Q: What does LDA give for a two-dimensional (2D) nanosheet of ordered SiAs0.5P0.5?
A: The ΔE_mix vs. isostructural 2D SiP and 2D SiAs is 3.377 meV/atom.

Task: estimate the HSE06 result for a sheet of Si3AsP2 (remark: doubtful: it includes the strain energy of another functional's geometry).
Answer: ΔE_mix vs. isostructural 2D SiP and 2D SiAs 4.833 meV/atom